We ran PBEsol on HSE06 geometries on a complex of a substitutional nitrogen impurity at the oxygen site and a substitutional nitrogen impurity at the oxygen site (N_O–N_O) in hexagonal La2O3 (charge +2, spin 1, on the O site with 6 La at a mean 2.73 Å and the O site with 4 La at a mean 2.39 Å, about Cs symmetry, nucleus: O with 4 La at 2.36 to 2.42 Å, 3.15 Å from the atom with the most spin, mean of 2 alike) and found that its isotropic part of the ¹⁷O hyperfine tensor is -1.13 MHz, its uniaxial hyperfine constant b of the oxygen-17 nucleus (A∥ = a + 2b) is -0.86 MHz and its spin density integrated over the atom's Voronoi cell is 0.019 electrons. When Ru on Ti's site in rutile TiO2 in P42/mnm (net spin 2 μB at charge +2 and 3 μB at charge +1) is calculated with DFT-HSE06 (remark: depends on the cell's size; such barriers missed their lab check, and real ones can be far lower), the classical electron-capture energy barrier from the crossing of the configuration-coordinate curves, initial charge +2 is 0.87 eV and the E_b (Marcus), electron capture, q = +2 is 1.26 eV.